Within DFT (r2SCAN), RuCeB2 in Pnma, orthorhombic is found to have a cell volume per atom of 13 Å³/atom.